the reaction CNH* → CN* + H* on Si-terminated CoSi2(111) was studied in r2SCAN+rVV10//rev-vdW-DF2 (remark: the same calculation in rev-vdW-DF2 missed its lab check), where its activation barrier relative to the adsorbed reactant equals 1.24 eV. Within r2SCAN+rVV10//rev-vdW-DF2, CH₃N(CH₂)CH₃* → CH₃N(CH)CH₃* + H* on Co(0001) (remark: the same calculation in rev-vdW-DF2 missed its lab check) is found to have an activation barrier relative to the adsorbed reactant of 0.69 eV. Within RPBE//rev-vdW-DF2, BOC(CH₃)(CHC(CH₃)(O))_ad → acac_ad + B_ad on rhodium (111) (acac: acetylacetonate) (remark: a much lower path may exist) is found to have an activation barrier relative to the adsorbed reactant of 1.62 eV. Within rev-vdW-DF2, the reaction TiCpCl2* → TiCpCl* + Cl* on Al-terminated γ-TiAl(110) (remark: this method missed its lab check) is found to have an activation barrier relative to the adsorbed reactant of 0.31 eV. Within r2SCAN+rVV10//rev-vdW-DF2, the reaction C2H6* → C2H5* + H* on Al/Co-terminated CoAl(110) (remark: the same calculation in rev-vdW-DF2 missed its lab check; the slab's lower magnetic state isn't used) is found to have an activation barrier relative to the adsorbed reactant of 0.51 eV and an apparent activation barrier, referenced to the gas-phase reactant of 0.26 eV. Within optB88-vdW//rev-vdW-DF2, cleavage of adsorbed cyclo[CH(SiH)CHCHCHCH] into adsorbed cyclopentadienyl and adsorbed SiH on the mixed Ni/Si-terminated NiSi(111) surface (remark: the same calculation in rev-vdW-DF2 missed its lab check) is found to have an activation barrier relative to the adsorbed reactant of 0.43 eV. Within r2SCAN+rVV10//rev-vdW-DF2, the reaction Ir(CH2CHCH2)2* → Ir(CH2CHCH2)(CH2CHCH)* + H* on Ir(211) (remark: the same calculation in rev-vdW-DF2 missed its lab check) is found to have an activation barrier relative to the adsorbed reactant of 0.35 eV. Within optB88-vdW//rev-vdW-DF2, Ru(CH₃)F₄(ads) → RuF₄(ads) + CH₃(ads) on RuAl(100) with Al termination (remark: the same calculation in rev-vdW-DF2 missed its lab check; further bonds break past the saddle) is found to have an activation barrier relative to the adsorbed reactant of 2.43 eV. the reaction Mo(PhEt)2* → Mo(PhEt)* + PhEt* on Mo(110) (PhEt: ethylbenzene) was studied in RPBE//rev-vdW-DF2 (remark: the path may rise further; only an estimate, as no saddle converged; the reactant is unbound in this method, so this means little), where its activation barrier relative to the adsorbed reactant equals 1.12 eV. Within optB88-vdW//rev-vdW-DF2, the reaction CCHO* → CCO* + H* on Ru(10-11) (remark: the same calculation in rev-vdW-DF2 missed its lab check) is found to have an activation barrier relative to the adsorbed reactant of 0.61 eV. loss of one O atom from adsorbed CH₃O to the surface, forming CH₃* and O*, on Si-terminated MoSi₂(112) in the tetragonal phase was studied in optB88-vdW//rev-vdW-DF2 (remark: the same calculation in rev-vdW-DF2 missed its lab check), where its activation barrier relative to the adsorbed reactant equals 1.93 eV. Within rev-vdW-DF2, MoO(NH₃)Cl₄* → MoOCl₄* + NH₃* on the Mo/N-terminated β-Mo₂N(001) surface (remark: this method missed its lab check; only an estimate, as no saddle converged; further bonds break past the saddle) is found to have an activation barrier relative to the adsorbed reactant of 0.39 eV.